| Crystal | Space group | System | Functional | Remark | E_f [eV atom⁻¹] | experimental value |
|---|---|---|---|---|---|---|
| monoclinic Mo₂S₃Se | No. 12 | two-dimensional crystal, 1-layer-thick film | rev-vdW-DF2 | doubtful: it includes the strain energy of another functional's geometry | -0.88 | - |
| ZrNF | F-43m | - | DFT-PBEsol | - | -2.44 | - |
| monoclinic La₂Y₂N₃F₃ | No. 6 | - | PET-MAD-S 1.6 (machine-learned potential) | - | -2.75 | - |
| orthorhombic PdSeS | No. 29 | - | DFT (LDA) | doubtful: it includes the strain energy of another functional's geometry | -0.31 | - |
| trigonal GeSi₉C₂ | No. 156 | - | DFT-r2SCAN | doubtful: it includes the strain energy of another functional's geometry | 0.35 | - |
| rhombohedral GeBi₂S₂Te₂ | No. 160 | - | SevenNet-l3i5 (machine-learned potential) | doubtful: it includes the strain energy of another functional's geometry | -0.22 | - |
| Cd2Zn3S4Se | R3m | - | PET-OMat-S (machine-learned potential) | - | -0.70 | - |
| WMoTe4 | Pmma | sheet, 1 layer | rev-vdW-DF2 | - | -0.07 | - |
| ilmenite cadmium titanate | - | - | MACE-MPA-0+D3(BJ) (machine-learned potential) | - | -2.46 | formation enthalpy -1186.6 kJ/mol (hexagonal, 298 K) |
| rhombohedral CdGeHf₂Cl₁₂ | No. 166 | - | rev-vdW-DF2 | - | -1.57 | - |
| tetragonal PbSrNb₂O₆ | No. 121 | - | DFT-r2SCAN | doubtful: it includes the strain energy of another functional's geometry | -2.63 | - |
| orthorhombic Zn₅Se₃Te₂ | No. 44 | - | DFT-PBE | - | -0.62 | - |
| 4H-SiC | P63mc | - | DFT-PBEsol | - | -0.27 | formation enthalpy -66.6 kJ/mol, or -0.345 eV/atom (4H) |
| tetragonal MnPdNiAl | No. 99 | - | DFT-PBEsol | doubtful: it includes the strain energy of another functional's geometry | -0.40 | - |
| rhombohedral In₂AlGaS₆ | No. 146 | - | DFT-PBEsol | - | -0.71 | - |
| monoclinic Au₂Cu₃ | No. 12 | - | PET-OMat-S (machine-learned potential) | - | -0.03 | - |